First-principles data

Calculations on an interstitial F atom in Ru (space group P63/mmc) (most stable site, F next to 4 Ru) with r2SCAN yield a shortest fluorine-ruthenium distance of 1.93 Å and a d(F–nearest ideal Ru site) of 1.48 Å.